Computed values

crystal  symmetry  system  functional  remark  result  measured
2H-SiC  -  -1% [1-100] uniaxial strain  HSE06@PBE  -  computed Eg 3.12 eV  unstrained SiC (2H, P63mc): band gap 3.33 eV (indirect)
CoNiCu  I4mm  -  EAM (force field)  -  second-order elastic constant C44 104.3 GPa; Hill-averaged Poisson ratio 0.304; speed of sound (longitudinal, polycrystalline) 5.317 km s⁻¹; S-wave velocity of the polycrystalline material 2.821 km s⁻¹; Debye temperature (elastic) 418.6 K  -
Sn2SSe3  Pm  +2.4% uniaxial strain along [001]  LDA  doubtful: the k-points may have missed a band edge, or a crossing of bands  computed Eg 0.30 eV  -
trigonal Cd4 Hg2 S3 Se3  P3m1  -  r2SCAN  -  direction-averaged hole mass mh (harmonic mean) 0.209 m₀  -
PdFe2Co  P3m1  on the lattice of MnFe2Co  PBEsol  doubtful  mean nearest-neighbor separation 2.307 angstrom; average distance from the Pd site to its 12 nearest neighbors 2.473 angstrom  -
rhombohedral B1 In1 Sb2  R3m  -  MACE-MPA-0 (machine-learned potential)  -  volume per atom 26.2 Å^3/atom  -
Ni2InBi  P4mm  -  r2SCAN  -  computed Eg 0.00 eV  -
wurtzite SiGe  P63mc  -  PBEsol  -  K0 81 GPa  -
hexagonal Al1 Ti1 W1  P-6m2  pressurized to 2.5 GPa  PBEsol  -  volume per atom 15.3 Å^3/atom  -
hexagonal Al1 B2  P6/mmm  biaxial ε∥ = +1.5%, (10-10) plane  PET-OMAD-S (machine-learned potential)  -  wavenumber of the lowest-lying optical phonon at the Brillouin zone centre (negative if imaginary) 260.2 1/cm  -
orthorhombic As1 Ga3 Sb2  Imm2  +1% strain along the [010] axis, no transverse cell relaxation  PET-OMAD-S (machine-learned potential)  -  strain energy 0.836 meV/atom; uniaxial stress (+ tensile, − compressive) 1.006 GPa  -
monoclinic ordered In₀.₅Ga₁.₅O₃  Cm  biaxial ε∥ = +1%, (010) plane  PBEsol  -  volume per atom 11.8 Å^3/atom  -
KNaCo4Se4  C2/m  +0.75% biaxial strain in the (001) plane  SevenNet-l3i5 (machine-learned potential)  -  strain energy 0.451 meV/atom; average in-plane stress (tensile positive) 0.494 GPa  -
trigonal C4 Si3 Ti1  P3m1  biaxial ε∥ = -0.8%, (0001) plane  PBEsol  -  out-of-plane strain normal to (0001) 0.304 %  -
rhombohedral Ge1 O6 Ti1 Zn2  R3  -  PBEsol  -  volume per atom 9.9 Å^3/atom  -
tetragonal Cd2 Zr1  I4/mmm  biaxial ε∥ = +1.5%, (001) plane  PBE  without LO-TO splitting  highest optical phonon frequency at Γ 144 1/cm  -
rutile TiO2  P42/mnm  -  PBEsol  doubtful: it includes the strain energy of another functional's geometry  formation energy from the elements -3.13 eV/atom  formation enthalpy -218 kcal/mol (rutile, 298 K)
orthorhombic ordered Ba₀.₅Ca₀.₅TiO₃  Imm2  -  PBEsol  doubtful  direction-averaged hole mass mh (harmonic mean) 1.375 m₀  -
In3AlB2N6  Cm  -  PBE0@PBE  -  computed Eg 2.40 eV  -
tetragonal Co1 Pt2 Si6  I4/mmm  fixed CoNi₂Si₆ cell  SCAN  -  electronic DOS in a window of about ±0.2 eV centered on the Fermi energy 0.121 states/eV per atom  -
InSbS4  Cmmm  at 2 GPa  optB88-vdW  doubtful  electronic DOS in a window of about ±0.2 eV centered on the Fermi energy 0.193 states/eV per atom  -
monoclinic ordered Hf₀.₂₅Ti₀.₇₅O₂  C2/m  -  GFN1-xTB (tight binding)  doubtful  electron effective mass m* 1.30 m₀  -
MgZn3SnO6  R3m  +1% uniaxial strain along [1-100], other dimensions held  PBE  -  computed Eg 0.20 eV  -
rhombohedral ordered Cr₂S₁.₅Se₁.₅  R3  +0.8% [0001] uniaxial strain  PBEsol  -  net magnetic moment μ 0.00 μB per atom  -